CrNpSe4 (space group P2/m) | r²SCAN+rVV10 | net spin moment 0.0 μ_B/atom
Ca2FeCoB2 (space group P-4m2) | r²SCAN+rVV10 | net spin moment 0.0 μ_B/atom
MnTi2Se6 (space group C2/m) | r²SCAN+rVV10 | net spin moment 0.3 μ_B/atom
Cu2InO4 (space group I41/a) | r2SCAN | net spin moment 0.0 μ_B/atom